Computed values

With vdW-DF-cx, we obtain for As substituting for Si (As_{Si}) in SiGe7 (P3m1) (1 of 4 replaced) (remark: doubtful: it includes the strain energy of another functional's geometry) a substitutional energy of 0.30 eV.